formula  space group  system  method  result
HfTiSi2  Pmc21  -1% biaxial strain in the (001) plane  DFT-PBE  unit-cell parameter a 3.682 Å; b-axis length 5.093 Å; lattice constant c 6.815 Å; density ρ 7.342 g/cm³; ⟨dNN⟩ 2.523 Å; shortest Ti–neighbor distance in the first coordination shell 2.644 Å
HfZr₂TiO₈  P4̄2m, tetragonal  under 7.5 GPa  DFT-PBEsol  unit-cell parameter a 4.987 Å; lattice constant c 4.998 Å; density ρ 7.172 g/cm³; ⟨dNN⟩ 1.979 Å; shortest Zr–neighbor distance in the first coordination shell 2.066 Å; maximum first-shell Zr–neighbour separation r_max 2.292 Å
WSSe  Cm  -1.5% uniaxial strain along [010]  PBE+D3(BJ)  unit-cell parameter a 12.72 Å; b-axis length 3.172 Å; lattice constant c 5.588 Å; density ρ 8.803 g/cm³; ⟨dNN⟩ 2.445 Å; shortest S–neighbor distance in the first coordination shell 2.406 Å
Pb₂ZrNbO₆  P4/mmm, tetragonal  -  DFT-PBE  unit-cell parameter a 4.136 Å; lattice constant c 8.278 Å; density ρ 8.145 g/cm³; ⟨dNN⟩ 2.223 Å; shortest Pb–neighbor distance in the first coordination shell 2.922 Å; maximum first-shell Pb–neighbour separation r_max 2.929 Å